HSE06 predicts that SnCa6GeO2 (space group No. 51) has a formation enthalpy of -1.65 eV atom⁻¹. OFR2 predicts that W substituting for Ta (15-fold site) in Ta4Cr3 (space group Cmmm) (1 in 16) has a N(E) within ~0.4 eV of EF of 0.847 states/eV per atom. HSE06 predicts that the SnPb4SSe4 (11-20) surface (space group No. 160) (4.3 Å thick layer) has a theoretical smallest valence-to-conduction band gap at the same k-point of 2.023 eV. optB86b-vdW predicts that a sheet of MnSnSe4 (space group C2/m) (1 layer) has a work function φ of 5.80 eV. PBEsol gives PbCs2Cl2At2 (space group No. 139) a volume of 43.7 Å³ per atom. r²SCAN predicts that the RuSrGe3 (11-20) surface (space group No. 194) (12.3 Å thick layer) has a surface energy σ of 1.05 J/m^2. PBEsol gives Zr5GaSn2 (space group C2/c) a N(E) within ~0.4 eV of EF of 0.946 states/eV per atom. SevenNet-0 (machine-learned potential) predicts that YMnNiGe2 (space group I-4m2) has an elastic stiffness c44 of 31.14 GPa, a Poisson's ratio (Voigt–Reuss–Hill average) of 0.367, a longitudinal sound velocity vl (polycrystalline) of 4.677 km s⁻¹, a polycrystalline transverse sound velocity of 2.141 km s⁻¹ and a Debye temperature from elastic constants of 281.8 K. PBEsol predicts that the MnAgSe2 (11-20) surface (space group No. 160) (7.3 Å thick layer) (remark: not the ground state) has an E_vac − E_VBM of 4.90 eV. PBEsol+DMFT predicts that D03 Fe3Ga (space group Fm-3m) has a largest long-lived d-shell local moment in the paramagnetic state of 2.353 μ_B and a largest instantaneous d-shell moment m_inst of 2.631 μ_B. r²SCAN gives a substitutional Se impurity at the O site in rutile VO2 (6.25% Se substitution) a N(E) within ~0.4 eV of EF of 0.199 states/eV per atom, a spin polarization P close to the Fermi level of 83.84 %, a total spin magnetic moment of the cell of 8 μ_B and a maximum site-projected spin moment of 1.137 μ_B. r²SCAN predicts that neutral Zn on the Ga site in AlGaZn3N4 (space group No. 9) (supercell size: 36 atoms) has an average displacement of first-nearest-neighbor atoms away from the defect site of 0.075 Å and a maximum atomic displacement in the host lattice of 0.123 Å. r²SCAN gives Pt substituting for Ge in Heusler FeCo2Ge (space group Fm-3m) (1 in 8) a lattice constant a of 5.712 Å, an average bond length at the dopant site (8 nearest neighbors) of 2.543 Å and a change in cell volume per atom of 0.464 %. HSE06 predicts that RhIrGe4 (space group No. 70) has a N(E) within ~0.4 eV of EF of 0.316 states/eV per atom. r²SCAN gives a substitutional Ta impurity at the Cu site in 2H β-CuCNS (1/8 substitution) a theoretical electronic gap between occupied and empty levels of 0.092 eV. r²SCAN gives the Zn3Ti (0001) surface (space group No. 194) (6.4 Å thick layer) an average nearest-neighbor distance ⟨dNN⟩ of 2.657 Å, a distance between the top and bottom atomic planes of the slab of 4.406 Å and a shortest interatomic contact of 2.612 Å.